First-principles data

| Compound | Symmetry | Theory | Result |
|---|---|---|---|
| Y2MgPtO6 | R3 | DFT-HSE06 | calculated minimum vertical gap between the valence and conduction bands 4.06 eV; calculated band gap in the presence of spin-orbit coupling 4.06 eV; calculated minimum direct band gap with spin-orbit coupling 4.06 eV |
| Na₂Cu(SeO₄)₂ | #2 | DFT-r2SCAN | density of states effective mass for electrons 8.9 m₀; NC (300 K) 6.7e+20 cm^-3; energy offset of the next same-spin conduction band 2.32 eV; absolute energy difference between the majority- and minority-spin conduction band edges 1.64 eV; mh 13 m₀; mdh* 8.2 m₀ |
| Sr₄BiSbO | #63 | r²SCAN+rVV10 | average volume of strontium atoms by Bader partitioning 20.5 Å3; average volume of bismuth atoms by Bader partitioning 58.4 Å3; average volume of antimony atoms by Bader partitioning 57.0 Å3; average volume of oxygen atoms by Bader partitioning 17.5 Å3 |
| TeSe₂ | #166 | GW (G0W0 from HSE06) | calculated energy band gap 0.51 eV |